SnCuSr [P6₃/mmc, no. 194] by r2SCAN -> ρλ along the c-axis 68.91 10⁻¹⁶ Ω m²